Computed values

trigonal HfSn3S6Se2 in P3m1, #156, ε_biax = +3% in the (10-10) plane | r2SCAN+D3(BJ) | total energy per atom referenced to zero strain 9.894 meV/atom | average in-plane stress (σxx + σyy)/2 (tensile > 0) 2.136 GPa
monoclinic In6Al3GaP10 in Pm, #6, ε_biax = -4.5% in the (100) plane | MACE-MPA-0 (machine-learned potential) | total energy per atom referenced to zero strain 47.89 meV/atom | average in-plane stress (σxx + σyy)/2 (tensile > 0) -7.177 GPa
trigonal GaBP2 in P3m1, #156, ε_biax = -1.6% in the (11-20) plane | LDA | total energy per atom referenced to zero strain 6.332 meV/atom | average in-plane stress (σxx + σyy)/2 (tensile > 0) -4.347 GPa
Li3SbS3 in R-3, -1% biaxial strain in the (0001) plane | MACE-MPA-0 (machine-learned potential) | total energy per atom referenced to zero strain 0.758 meV/atom | average in-plane stress (σxx + σyy)/2 (tensile > 0) -0.611 GPa
Ti4Mn3Fe in I4/mmm, +1.6% uniaxial strain along [001], other dimensions held | SevenNet-0 (machine-learned potential) | total energy per atom referenced to zero strain 3.781 meV/atom | uniaxial stress (+ tensile, − compressive) 5.620 GPa
Hg3Zn3Se4Te2 in Cm, -0.8% biaxial strain in the (100) plane | r²SCAN | total energy per atom referenced to zero strain 0.806 meV/atom | average in-plane stress (σxx + σyy)/2 (tensile > 0) -0.556 GPa
h-boron nitride in P63/mmc, #194, uniaxial strain ε = -2.4% along [1-100] | r2SCAN+rVV10 | total energy per atom referenced to zero strain 14.68 meV/atom | uniaxial stress (+ tensile, − compressive) -22.01 GPa
orthorhombic RhCu2Al4 in Cmmm, #65, +2% biaxial strain parallel to (001), zero out-of-plane strain | PET-OMat-S (machine-learned potential) | total energy per atom referenced to zero strain 10.64 meV/atom | average in-plane stress (σxx + σyy)/2 (tensile > 0) 5.593 GPa
Ga3In3P2Sb4 in Cm, +3% biaxial strain in the (001) plane, other dimensions held | r²SCAN | total energy per atom referenced to zero strain 19.48 meV/atom | average in-plane stress (σxx + σyy)/2 (tensile > 0) 3.401 GPa
cubic Ba2PbTiO6 in Fm-3m, #225, ε_biax = +2% in the (001) plane | PET-OMAD-S (machine-learned potential) | total energy per atom referenced to zero strain 9.007 meV/atom | average in-plane stress (σxx + σyy)/2 (tensile > 0) 4.977 GPa
AlBiS in Cmc21, -2% biaxial strain in the (001) plane | vdW-DF (remark: doubtful) | total energy per atom referenced to zero strain 5.920 meV/atom
orthorhombic FeCo2B in Pnma, #62, ε_biax = +1.2% in the (010) plane | PET-OMat-S (machine-learned potential) | total energy per atom referenced to zero strain 2.489 meV/atom | average in-plane stress (σxx + σyy)/2 (tensile > 0) 3.515 GPa